- B2BrI5 [Pm], at 2 GPa: HSE06+D3 theoretical smallest direct gap 3.489 eV